Compound & Symmetry & Case & Functional & Remark & Result \\
\hline
tetragonal Cs$_{2}$NiBr$_{5}$ (cesium nickel bromide) & I4mm & - & LDA & doubtful: the gap is so narrow that the bands may be crossed or inverted & calculated band gap 0.0 eV \\
α-B & - & - & HSE06 & - & lowest optical phonon at the zone centre (negative if imaginary) 503.3 cm⁻¹ \\
hexagonal VP$_{2}$ (vanadium phosphide) & P6/mmm & - & r2SCAN & - & volume 13 Å³/atom \\
ScMoN3 & Ama2 & +1.5% biaxial strain in the (100) plane & HSE06 & - & lowest optical phonon at the zone centre (negative if imaginary) 104.0 cm⁻¹ \\